## amorphous indium gallium oxide with an atomic In:Ga ratio of 1:2, O atom (bonded to 2 Ga; 3.90 Å from the defect) at an O vacancy (charge +2; the missing O was bonded to 1 In and 2 Ga; nearest metals Ga at 2.0 Å, Ga at 2.1 Å, In at 2.2 Å, Ga at 3.3 Å and Ga at 3.5 Å)
HSE06 on r²SCAN geometries results
remark: such values missed their lab check; a learned potential made the glass
¹⁷O QCC (C_Q): 4.71 MHz

## amorphous 3:1:1 indium-gallium-zinc oxide, O atom (bonded to 1 In, 1 Ga and 1 Zn; 1.72 Å from the defect) at interstitial H (charge -1; as a hydroxyl; nearest metals Ga at 2.4 Å, In at 2.5 Å, In at 2.6 Å, Ga at 2.9 Å and In at 3.1 Å)
HSE06 on r²SCAN geometries results
remark: such values missed their lab check; a learned potential made the glass; it may ionize in a larger cell; metals trap two of the electrons, and in HSE06 such forms are almost never as stable as charge +1; includes a lasting rearrangement of the glass
¹⁷O QCC (C_Q): 5.22 MHz

## amorphous 2:1:1 indium-gallium-zinc oxide, O atom (bonded to 3 In and 1 Zn; 3.87 Å from the defect) at an O vacancy with one H 2.2 Å away (charge -1; as H on metal; the missing O was bonded to 1 In and 2 Ga; the metals nearest to the vacant site are Ga at 1.0 Å, Ga at 1.8 Å, In at 2.7 Å, In at 3.0 Å and Zn at 3.4 Å)
DFT (r2SCAN) results
remark: such values missed their lab check; a learned potential made the glass; metals trap two of the electrons, and in HSE06 such forms are almost never as stable as charge +1
¹⁷O QCC (C_Q): 3.02 MHz
η (EFG): 0.74

## amorphous 2:3:1 indium-gallium-zinc oxide, O atom (bonded to 2 Ga and 1 Zn; 3.03 Å from the defect) at an O vacancy with one H 6.0 Å away (charge -1; as H on metal; the missing O was bonded to 1 In and 2 Ga; the metals nearest to the vacant site are In at 2.0 Å, Zn at 2.3 Å, Ga at 2.5 Å, Ga at 3.0 Å and In at 3.1 Å)
DFT (r2SCAN) results
remark: such values missed their lab check; a learned potential made the glass; it may ionize in a larger cell; metals trap two of the electrons, and in HSE06 such forms are almost never as stable as charge +1
¹⁷O QCC (C_Q): 4.77 MHz
η (EFG): 0.19

## amorphous indium zinc oxide with an atomic In:Zn ratio of 1:2, O atom (bonded to 1 In and 3 Zn; 3.45 Å from the defect) at interstitial H (charge -1; as a hydroxyl; nearest metals Zn at 2.4 Å, Zn at 2.4 Å, Zn at 2.4 Å, Zn at 2.4 Å and In at 2.5 Å)
DFT (r2SCAN) results
remark: such values missed their lab check; a learned potential made the glass; it may ionize in a larger cell; metals trap two of the electrons, and in HSE06 such forms are almost never as stable as charge +1
¹⁷O QCC (C_Q): -3.82 MHz
η (EFG): 0.63

## amorphous indium gallium oxide with an atomic In:Ga ratio of 1:5, O atom (bonded to 3 In and 1 Ga at 1.85 to 2.26 Å), defect-free, melt-quenched sample 3
r²SCAN with semicore states results
remark: such values missed their lab check; a learned potential made the glass
¹⁷O QCC (C_Q): -1.68 MHz

## amorphous Ga₂O₃ (a-Ga₂O₃), O atom (bonded to 3 Ga; 2.56 Å from the defect) at an O vacancy holding two H (charge +2; as one H on metal and a hydroxyl; the missing O was bonded to 3 Ga; nearest metals Ga at 1.9 Å, Ga at 2.3 Å, Ga at 2.5 Å, Ga at 2.7 Å and Ga at 2.9 Å)
HSE06 on r²SCAN geometries results
remark: such values missed their lab check; a learned potential made the glass
¹⁷O QCC (C_Q): 5.42 MHz

## amorphous indium gallium oxide with an atomic In:Ga ratio of 1:1, O atom (bonded to 3 In and 1 Ga; 2.65 Å from the defect) at an O vacancy (charge 0; the missing O was bonded to 3 In and 1 Ga; nearest metals In at 1.7 Å, Ga at 1.8 Å, In at 2.2 Å, In at 2.6 Å and Ga at 3.0 Å)
LAK on r²SCAN geometries results
remark: such values missed their lab check; a learned potential made the glass
¹⁷O QCC (C_Q): 2.17 MHz

## amorphous indium zinc oxide with an atomic In:Zn ratio of 2:1, O atom (neighbours In at 2.11 Å (which has 4 O), In at 2.18 Å (6 O), In at 2.19 Å (5 O), In at 2.23 Å (5 O); 2.67 Å from the defect) at an O vacancy holding one H (charge -1; as H on metal; the missing O was bonded to 3 In; nearest metals In at 1.7 Å, In at 1.9 Å, In at 2.2 Å, In at 3.3 Å and In at 3.7 Å)
HSE06 on r²SCAN geometries results
remark: such values missed their lab check; a learned potential made the glass; it may ionize in a larger cell; metals trap two of the electrons, and in HSE06 such forms are almost never as stable as charge +1
¹⁷O QCC (C_Q): 2.02 MHz
η (EFG): 0.48

## amorphous gallium zinc oxide with an atomic Ga:Zn ratio of 5:1, O atom (bonded to 2 Ga at 1.80 to 1.97 Å), defect-free, melt-quenched sample 6
LAK on r²SCAN geometries results
remark: such values missed their lab check; a learned potential made the glass
¹⁷O QCC (C_Q): 6.05 MHz

## reduced-density amorphous InGaZnO₄ (ρ = 5.53 g cm⁻³), O atom (bonded to 1 In, 1 Ga and 2 Zn; 3.92 Å from the defect) at an O vacancy with one H 4.3 Å away (charge +1; as H on metal; the missing O was bonded to 3 Ga and 1 Zn; the metals nearest to the vacant site are Ga at 2.1 Å, Zn at 2.2 Å, Ga at 2.4 Å, Ga at 2.5 Å and Ga at 3.1 Å)
HSE06 on r²SCAN geometries results
remark: such values missed their lab check; a learned potential made the glass; the structure isn't a minimum in HSE06
¹⁷O QCC (C_Q): -2.06 MHz

## amorphous indium zinc oxide with an atomic In:Zn ratio of 1:3, O atom (bonded to 2 In and 1 Zn; 3.10 Å from the defect) at an O vacancy (charge 0; the missing O was bonded to 1 In and 3 Zn; nearest metals Zn at 1.6 Å, Zn at 1.8 Å, Zn at 1.8 Å, In at 2.6 Å and Zn at 3.1 Å)
HSE06 on r²SCAN geometries results
remark: such values missed their lab check; a learned potential made the glass
¹⁷O QCC (C_Q): 6.44 MHz

## amorphous Ga-Zn oxide (Ga:Zn = 2:1), O atom (bonded to 1 Ga and 2 Zn at 1.80 to 2.02 Å), defect-free, quenched sample 4
r²SCAN with semicore states results
remark: such values missed their lab check; a learned potential made the glass; the sign means little, as η is near 1
¹⁷O QCC (C_Q): -3.16 MHz

## amorphous 4:1:1 indium-gallium-zinc oxide, O atom (bonded to 3 In and 1 Ga; 2.65 Å from the defect) at an O vacancy with one H 2.6 Å away (charge -1; as H on metal; the missing O was bonded to 3 In and 1 Zn; the metals nearest to the vacant site are Ga at 1.7 Å, In at 1.7 Å, In at 2.5 Å, In at 2.9 Å and Zn at 3.2 Å)
DFT (r2SCAN) results
remark: such values missed their lab check; a learned potential made the glass; metals trap two of the electrons, and in HSE06 such forms are almost never as stable as charge +1
¹⁷O QCC (C_Q): 2.52 MHz
η (EFG): 0.69

## amorphous indium zinc oxide with an atomic In:Zn ratio of 5:1, O atom (bonded to 3 In at 2.03 to 2.12 Å), defect-free, melt-quenched sample 5
r²SCAN with semicore states results
remark: such values missed their lab check; a learned potential made the glass
¹⁷O QCC (C_Q): 5.21 MHz

## amorphous In-Ga-Zn oxide (In:Ga:Zn = 2:1:3), O atom (bonded to 1 In and 3 Zn; 3.21 Å from the defect) at an O vacancy holding one H (charge -1; as H on metal; the missing O was bonded to 1 In and 3 Zn; nearest metals In at 1.6 Å, Zn at 2.0 Å, Zn at 2.0 Å, Zn at 2.2 Å and Zn at 3.1 Å)
DFT (r2SCAN) results
remark: such values missed their lab check; a learned potential made the glass; it may ionize in a larger cell; metals trap two of the electrons, and in HSE06 such forms are almost never as stable as charge +1
¹⁷O QCC (C_Q): 2.56 MHz
η (EFG): 0.32

## amorphous 2:1:2 indium-gallium-zinc oxide, O atom (bonded to 1 In, 1 Ga and 2 Zn; 3.20 Å from the defect) at an O vacancy (charge 0; the missing O was bonded to 2 Ga and 1 Zn; nearest metals Ga at 1.3 Å, Zn at 1.9 Å, Ga at 2.7 Å, Zn at 2.8 Å and In at 3.4 Å)
DFT (r2SCAN) results
remark: such values missed their lab check; a learned potential made the glass; includes a lasting rearrangement of the glass; the sign means little, as η is near 1
¹⁷O QCC (C_Q): -2.38 MHz
η (EFG): 0.99

## amorphous indium gallium oxide with an atomic In:Ga ratio of 3:1, O atom (bonded to 2 In and 2 Ga; 3.93 Å from the defect) at an O vacancy holding one H (charge +1; as H on metal; the missing O was bonded to 4 In; nearest metals In at 2.0 Å, In at 2.2 Å, In at 2.4 Å, In at 2.6 Å and In at 3.3 Å)
DFT (r2SCAN) results
remark: such values missed their lab check; a learned potential made the glass
¹⁷O QCC (C_Q): 3.33 MHz
η (EFG): 0.47

## amorphous In-Ga-Zn oxide (In:Ga:Zn = 1:4:1), O atom (bonded to 3 Ga and 1 Zn; 2.35 Å from the defect) at interstitial H (charge -1; as H on metal; nearest metals In at 1.8 Å, Ga at 2.2 Å, Ga at 2.5 Å, Ga at 2.7 Å and In at 2.8 Å)
LAK on r²SCAN geometries results
remark: such values missed their lab check; a learned potential made the glass; usually not the lowest form at this charge; includes a lasting rearrangement of the glass
¹⁷O QCC (C_Q): -3.92 MHz

## amorphous indium gallium oxide with an atomic In:Ga ratio of 2:1, O atom (bonded to 3 In and 1 Ga; to 2 In and 1 Ga without the defect; 3.33 Å from the defect) at an O vacancy holding one H (charge -1; as H on metal; the missing O was bonded to 3 In and 1 Ga; nearest metals In at 1.9 Å, Ga at 2.1 Å, In at 2.1 Å, In at 2.6 Å and In at 3.3 Å)
LAK on r²SCAN geometries results
remark: such values missed their lab check; a learned potential made the glass; the structure isn't a minimum in HSE06; it may ionize in a larger cell; metals trap two of the electrons, and in HSE06 such forms are almost never as stable as charge +1
¹⁷O QCC (C_Q): 3.47 MHz

## amorphous 1:2:1 indium-gallium-zinc oxide, O atom (bonded to 1 In, 1 Ga and 1 Zn at 1.82 to 2.04 Å), defect-free, melt-quenched sample 6
r²SCAN with semicore states results
remark: such values missed their lab check; a learned potential made the glass
¹⁷O QCC (C_Q): 5.60 MHz

## amorphous 3:2:1 indium-gallium-zinc oxide, O atom (bonded to 3 In at 2.10 to 2.22 Å), defect-free, melt-quenched sample 8
r²SCAN with semicore states results
remark: such values missed their lab check; a learned potential made the glass
¹⁷O QCC (C_Q): -4.69 MHz

## amorphous 5:1:3 indium-gallium-zinc oxide, O atom (bonded to 4 In and 1 Zn; 3.39 Å from the defect) at interstitial H (charge -1; as a hydroxyl; nearest metals Zn at 2.3 Å, Zn at 2.4 Å, In at 2.5 Å, Zn at 2.7 Å and Ga at 2.8 Å)
DFT (r2SCAN) results
remark: such values missed their lab check; a learned potential made the glass; the structure isn't a minimum in HSE06; it may ionize in a larger cell; metals trap two of the electrons, and in HSE06 such forms are almost never as stable as charge +1; includes a lasting rearrangement of the glass
¹⁷O QCC (C_Q): -1.29 MHz
η (EFG): 0.74

## amorphous 1:1:4 indium-gallium-zinc oxide, O atom (bonded to 1 In, 1 Ga and 1 Zn; 3.74 Å from the defect) at interstitial H (charge -1; as H on metal; nearest metals Zn at 1.7 Å, In at 2.0 Å, Zn at 2.8 Å, In at 3.3 Å and Zn at 3.4 Å)
DFT (r2SCAN) results
remark: such values missed their lab check; a learned potential made the glass; usually not the lowest form at this charge
¹⁷O QCC (C_Q): 4.67 MHz
η (EFG): 0.66